{"compound": "pristine Pd(111)", "system": "Cl atom (bonded to 3 Pd of the surface) of the adsorbed product of the step WCl5 → WCl4* + Cl*, coverage 0.95 per nm²", "method": "r²SCAN on r²SCAN+rVV10 geometries", "remark": "the product may have lower forms", "Bader charge of Cl (ground state) [e]": -0.39, "Bader charge of Cl (with the core hole, counting its charge) [e]": 0.01, "adsorbate's gain of Bader electrons with the core hole (which overstates the charge transfer)": 0.68}
{"compound": "Cl:Si0.5Ge0.5(100)-(2×1) with both atoms of every dimer singly Cl-terminated", "system": "surface Cl atom (bonded to Al of the adsorbate; 0.4 Å below the adsorbate-free surface's top heavy atom) beside reacted AlMe2Cl (split into CH3AlCl2 (with Cl from the slab, on Cl) and CH3 (on Si)), coverage 0.82 per nm²", "method": "r²SCAN on r²SCAN+rVV10 geometries", "remark": "one random arrangement of the alloy; other products may be lower", "Bader charge of Cl (ground state) [e]": -0.82, "Bader charge of Cl (with the core hole, counting its charge) [e]": -0.05}
{"compound": "pristine Ir(111)", "system": "Cl atom (in Cl3W; bonded to W, and to Ir of the surface; one of 2 alike) of the adsorbed product of the step WCl4* → WCl3* + Cl* (earlier: WCl5 dissociates at its bond to Cl), coverage 0.98 per nm²", "method": "r²SCAN on r²SCAN+rVV10 geometries", "remark": "the product may have lower forms", "Bader charge of Cl (ground state) [e]": -0.43, "Bader charge of Cl (with the core hole, counting its charge) [e]": 0.01, "adsorbate's gain of Bader electrons with the core hole (which overstates the charge transfer)": 0.77}
{"compound": "added chlorine atom in amorphous Ru80P20", "system": "in one cell, at the most stable site, with nearby atoms Ru 2.31, Ru 2.34, Ru 2.38, Ru 2.47, Ru 2.56, Ru 2.79 Å away", "method": "r²SCAN", "remark": "a most stable site has a host atom moved to another place, and a lower one may have been missed; a learned potential made the glass", "Bader charge of Cl [e]": -0.51, "rough partial volume of Cl [Å³]": 19.4, "largest displacement of a host atom (one of Ru) [Å]": 2.43}
{"compound": "Si(100)-(2×1):H,OH with one of each on every dimer and all OH along the same edge of the row", "system": "Cl atom (in Cl2S, which has no bond to the surface; bonded to S; one of 2 alike) of reacted SOCl2 (split into Cl2S (with no bond to the surface) and O (on Si)), coverage 0.85 per nm²", "method": "r²SCAN on r²SCAN+rVV10 geometries", "remark": "the surface is metastable, as it has a lower form; other products may be lower; less sure, as electrons probably drifted into a level that the hole pulls down", "Bader charge of Cl (with the core hole, counting its charge) [e]": 0.24, "adsorbate's gain of Bader electrons with the core hole (which overstates the charge transfer)": 0.29}
{"compound": "TiN(111), with a full layer of NH in the places of the next N", "system": "Cl atom (bonded to Al; accepting 2 H bonds from N) of intact adsorbed AlMe2Cl, coverage 1.08 per nm²", "method": "r²SCAN on r²SCAN+rVV10 geometries", "remark": "an idealized termination; a bond of the surface opens", "Bader charge of Cl (ground state) [e]": -0.82}
{"compound": "bare wurtzite ZnO(10-10)", "system": "Cl atom (in Cl2Si; bonded to Si; one of 2 alike) of the adsorbed product of the step SiCl3* → SiCl2* + Cl* (earlier: Si2Cl6 dissociates at its bond to SiCl3; SiCl3 = trichlorosilyl), coverage 0.75 per nm²", "method": "r²SCAN on r²SCAN+rVV10 geometries", "remark": "the product may have lower forms", "Bader charge of Cl (ground state) [e]": -0.73, "Bader charge of Cl (with the core hole, counting its charge) [e]": 0.00, "adsorbate's gain of Bader electrons with the core hole (which overstates the charge transfer)": 0.19, "range of the initial-state Cl 2p3/2 shifts over the like atoms (highest less lowest) [eV]": 0.13}
{"compound": "pristine Rh(111)", "system": "Cl atom (in Cl3W; bonded to W) of the adsorbed product of the step WCl4* → WCl3* + Cl* (earlier: WCl5 dissociates at its bond to Cl), coverage 1.01 per nm²", "method": "r²SCAN on r²SCAN+rVV10 geometries", "remark": "the product may have lower forms", "Bader charge of Cl (ground state) [e]": -0.52, "Bader charge of Cl (with the core hole, counting its charge) [e]": 0.02, "adsorbate's gain of Bader electrons with the core hole (which overstates the charge transfer)": 0.89}
{"compound": "clean monoclinic HfO2(-111) surface", "system": "Cl atom (bonded to Cl, and to Hf of the surface) of intact adsorbed Cl2, coverage 0.76 per nm²", "method": "r²SCAN on r²SCAN+rVV10 geometries", "remark": "at best metastable, as a reacted form is lower", "Bader charge of Cl (ground state) [e]": -0.04}
{"compound": "a-SiO2 (4.1 F/nm²)", "system": "Cl atom (bonded to Al; one of 3 alike) of intact adsorbed AlCl3, coverage 0.69 per nm²", "method": "r²SCAN on r²SCAN+rVV10 geometries", "remark": "one small patch, and a learned potential made the glass; the surface is metastable, as it has a lower form", "Bader charge of Cl (ground state) [e]": -0.79, "Bader charge of Cl (with the core hole, counting its charge) [e]": 0.03, "adsorbate's gain of Bader electrons with the core hole (which overstates the charge transfer)": 0.06, "range of the initial-state Cl 2p3/2 shifts over the like atoms (highest less lowest) [eV]": 0.16}
{"compound": "bare Ru(0001)", "system": "Cl atom (bonded to 3 Ru of the surface) of the adsorbed product of the step SiCl4 → SiCl3* + Cl*, coverage 0.99 per nm²", "method": "r²SCAN on r²SCAN+rVV10 geometries", "remark": "the product may have lower forms", "Bader charge of Cl (ground state) [e]": -0.46, "Bader charge of Cl (with the core hole, counting its charge) [e]": -0.02, "adsorbate's gain of Bader electrons with the core hole (which overstates the charge transfer)": 0.62}
{"compound": "an extra Cl atom in amorphous W2N", "system": "in one cell, at the most stable site, with nearby atoms W 2.37, W 2.46, W 2.60, W 2.69 Å away", "method": "r²SCAN", "remark": "a most stable site has a host atom moved to another place, and a lower one may have been missed; a learned potential made the glass", "Bader charge of Cl [e]": -0.66, "rough partial volume of Cl [Å³]": 16.6, "largest displacement of a host atom (one of N) [Å]": 3.02}
{"compound": "bare Cu(111)", "system": "Cl atom (in Cl4W; bonded to W, and to Cu of the surface; one of 3 alike) of the adsorbed product of the step WCl5 → WCl4* + Cl*, coverage 1.14 per nm²", "method": "r²SCAN on r²SCAN+rVV10 geometries", "remark": "may be in another magnetic state; the product may have lower forms", "Bader charge of Cl (ground state) [e]": -0.54, "Bader charge of Cl (with the core hole, counting its charge) [e]": -0.02, "adsorbate's gain of Bader electrons with the core hole (which overstates the charge transfer)": 0.79}